Calculated properties

O-site Cl dopant in a-InGaZnO4, O site with Ga–O = 1.92 Å and Zn–O = 1.94, 1.99, 2.06 Å before defect formation by HSE (remark: a learned potential made the glass; not checked against measurements; one site in one model) → reaction energy for filling the oxygen vacancy with ½Cl2 (charge state 0 → +1, Fermi level at the CBM, negative if favorable) -2.30 eV, reaction energy for filling the oxygen vacancy with ½Cl2 (charge state +2 → +1, Fermi level at the CBM, negative if favorable) -2.81 eV